We ran LDA on GeSnSiN4 in I212121 and found that its cell volume per atom is 11.4 Å^3/atom.
We ran PBE on the indium antimonide-I(110) surface (t_film = 7.0 Å) and found that its CBM depth below vacuum is 4.27 eV. Experiment gives the (110) surface of InSb (F-43m) an electron affinity of 4.59 eV (single crystal, (110) face, photoelectric threshold minus gap).
When the (001) surface of MgCuAs in P4/nmm (18.7 Å film) is calculated with rev-vdW-DF2 (remark: doubtful: it includes the strain energy of another functional's geometry), the surface energy γ is 0.72 J/m2.
When the Al2PAs(11-20) surface in P3m1 (t_film = 9.9 Å) is calculated with HSE06@PBE, the computed band gap is 2.35 eV.
We ran WC on Hf2ZrCN in R3m and found that its N(E) within ~0.4 eV of E_F is 0.526 states/eV per atom.
When the (11-20) surface of Al2CS in R3m (6.8 Å film) is calculated with PBEsol, the average nearest-neighbor distance is 1.943 Å, the slab thickness between the outermost nuclei is 5.766 Å and the separation of the closest pair of atoms is 1.702 Å.
We ran PBEsol on the α-nickel(II) sulfide(11-20) surface (t_film = 6.8 Å) and found that its average nearest-neighbor distance is 2.203 Å, its slab thickness between the outermost nuclei is 6.425 Å and its separation of the closest pair of atoms is 2.202 Å.
When CdZn3O4 in Cm is calculated with PBEsol (remark: doubtful: the gap is so narrow that the bands may be inverted), the electron band mass is 0.07 m_0.